First-principles data

1. ZrFe$_{5}$ (F$\bar{4}$3m, No. 216), at 5 GPa: OFR2 net magnetic moment 1.77 μB/atom
2. VCoSi (F$\bar{4}$3m, No. 216), +2.4% biaxial strain in the (001) plane: MS2 calculated band gap 0.82 eV
3. TiRuSi (P$\bar{6}$2m, No. 189): PET-OMat-S (machine-learned potential) formation energy -0.83 eV/atom
4. barium zirconate (BaZrO$_{3}$) (I4/mcm, No. 140), -1.5% biaxial strain in the (001) plane: PBEsol lowest optical phonon at the zone centre (negative if imaginary) 79.76 cm⁻¹, mean electronic relative permittivity 4.955, long-wavelength refractive index (mean over directions) 2.226, birefringence (extraordinary less ordinary index) 0.013; vs experiment: unstrained BaZrO3 (Pm-3m): electronic permittivity 4